DFT results

Sc3WZn2 (P4/mmm) / DFT-PBEsol / average volume per atom: 18.0 Å^3/atom
ordered Mg0.2Hg0.8S0.2Te0.8 (I-4m2, #119), under 1.5 GPa pressure / DFT-PBEsol / average volume per atom: 31.3 Å^3/atom
manganese zinc cobalt selenide (MnZn2CoSe4) (P-42m, #111) / DFT (r2SCAN) (remark: doubtful: the cells may be in different spin or electronic states, so their differences needn't come from the stated change) / average volume per atom: 23.2 Å^3/atom
tricalcium dinitride (P63/mmc, #194) / DFT-PBEsol / average volume per atom: 18.7 Å^3/atom
ordered CdS0.8Te0.2 (P3m1, #156) / DFT (r2SCAN) (remark: doubtful: two programs disagree under PBEsol) / average volume per atom: 27.2 Å^3/atom
ordered AgIn0.5Ga0.5O2 (P-3m1, #164) / DFT (r2SCAN) / average volume per atom: 13.3 Å^3/atom
lanthanum yttrium copper selenide (LaYCu2Se4) (P-3m1, #164) / DFT-PBEsol / average volume per atom: 30.4 Å^3/atom
titanium tantalum silver carbide (TiTaAgC) (R3m, #160) / TM / average volume per atom: 14.3 Å^3/atom